Calculated properties

Crystal; Symmetry; Case; Functional; Remark; Result; experiment
In3Nb2HfTi6; Cmmm, No. 65; -; r2SCAN+rVV10+SOC; -; density of states within about 0.4 eV of the Fermi level 1.075 states/eV per atom; -
Ti5NbC3; P31m; -; DFT-PBEsol; -; "density of states within about 0.4 eV of the Fermi level 0.818 states/eV per atom; highest zone-centre vibration of the computed cell 662.9 cm⁻¹; energy of mixing from Nb2C and Ti2C in the P-3m1 structure 0.741 meV/atom"; -
Nb3MoS8; R3m; +3% biaxial strain in the (0001) plane; GFN1-xTB (tight binding); -; "density of states within about 0.4 eV of the Fermi level 0.829 states/eV per atom; energy relative to the unstrained cell 14.39 meV/atom; mean in-plane stress, positive in tension 4.387 GPa"; -
MnP-type PdGe; Pnma, No. 62; -; DFT-r2SCAN; -; "density of states within about 0.4 eV of the Fermi level 0.260 states/eV per atom; highest zone-centre vibration of the computed cell 232.9 cm⁻¹"; -
WNb3O8; Pm-3m, No. 221; -; vdW-DF-cx; -; density of states within about 0.4 eV of the Fermi level 1.066 states/eV per atom; -
Ag2Pt3Pd3; P2/m, No. 10; -; r2SCAN+D3(BJ); -; "density of states within about 0.4 eV of the Fermi level 1.094 states/eV per atom; energy of mixing from Pt3Ag and Pd3Ag in the R-3m structure -18.74 meV/atom"; -
FeC2; Immm, No. 71; -; DFT-HSE06; -; density of states within about 0.4 eV of the Fermi level 0.039 states/eV per atom; -
AgSrF4; I4/mcm, No. 140; on the lattice of CaAgF4; DFT-PBEsol; -; density of states within about 0.4 eV of the Fermi level 0.454 states/eV per atom; -
Co2CeP2; I4/mmm, No. 139; -; DFT-PBEsol; doubtful; "density of states within about 0.4 eV of the Fermi level 1.279 states/eV per atom; highest zone-centre vibration of the computed cell 380.4 cm⁻¹"; -
Sn5GeC4; Imm2, No. 44; -; LAK; -; density of states within about 0.4 eV of the Fermi level 0.079 states/eV per atom; -
Si4GeC3; Cm, No. 8; -; r2SCAN+SOC; -; density of states within about 0.4 eV of the Fermi level 0.149 states/eV per atom; -
Li2NaSe2S7; Imm2, No. 44; -; DFT-PBEsol; -; "density of states within about 0.4 eV of the Fermi level 0.241 states/eV per atom; highest zone-centre vibration of the computed cell 517.6 cm⁻¹"; -
Ni5CuLi2; I4/mmm, No. 139; -; DFT-r2SCAN; -; "density of states within about 0.4 eV of the Fermi level 0.806 states/eV per atom; spin polarisation near the Fermi level -59.50 %; highest zone-centre vibration of the computed cell 481.1 cm⁻¹; largest spin moment on one atom 0.569 μB; energy of mixing from LiCu3 and LiNi3 in the Pm-3m structure 22.91 meV/atom"; -
PtTaSi; Pnma, No. 62; -; DFT-PBEsol; -; "density of states within about 0.4 eV of the Fermi level 0.521 states/eV per atom; shear modulus (Hill average) 83.30 GPa; Young's modulus (Hill average) 224.3 GPa; Poisson's ratio (Hill average) 0.347; longitudinal speed of sound in a polycrystal 4.867 km/s; transverse speed of sound in a polycrystal 2.357 km/s"; -
Ca2PdPtGe6; Amm2; -; HSEsol; -; density of states within about 0.4 eV of the Fermi level 0.271 states/eV per atom; -
GeSi5C5Sn; P3m1; at 5 GPa; optB88-vdW; -; density of states within about 0.4 eV of the Fermi level 0.109 states/eV per atom; -
CdZnLa; P63/mmc, No. 194; -; DFT-HSE06; -; "density of states within about 0.4 eV of the Fermi level 0.691 states/eV per atom; shear modulus (Hill average) 23.58 GPa; Young's modulus (Hill average) 60.61 GPa; highest zone-centre vibration of the computed cell 150.8 cm⁻¹; Poisson's ratio (Hill average) 0.285; longitudinal speed of sound in a polycrystal 3.364 km/s"; -
WTiZrSnS8; P-1; -; r2SCAN+D3(BJ); -; density of states within about 0.4 eV of the Fermi level 0.337 states/eV per atom; -
TiSe; Pnma, No. 62; -; DFT (LDA); -; density of states within about 0.4 eV of the Fermi level 0.655 states/eV per atom; -
Pt10RhIr; C2/m, No. 12; +1.5% biaxial strain in the (001) plane; DFT (LDA); -; density of states within about 0.4 eV of the Fermi level 1.552 states/eV per atom; -
Ni4YGe; Cmmm, No. 65; -; r2SCAN+rVV10; -; density of states within about 0.4 eV of the Fermi level 0.643 states/eV per atom; -
AlCo3ZrY; R3m, No. 160; -; DFT-r2SCAN; -; "density of states within about 0.4 eV of the Fermi level 0.905 states/eV per atom; highest zone-centre vibration of the computed cell 399.6 cm⁻¹; energy of mixing from Zr2Co3Al and Y2Co3Al in the R-3m structure 29.97 meV/atom"; -
Cu5Rh; P2/m, No. 10; -; optB88-vdW; -; density of states within about 0.4 eV of the Fermi level 0.547 states/eV per atom; -
L10 PdMn; P4/mmm, No. 123; +2% uniaxial strain along [001]; rSCAN; -; "density of states within about 0.4 eV of the Fermi level 0.343 states/eV per atom; largest spin moment on one atom 4.117 μB"; unstrained PdMn (CuAuI type, P4/mmm): ordered moment 4.4 μB (for Mn, 298 K, neutron diffraction)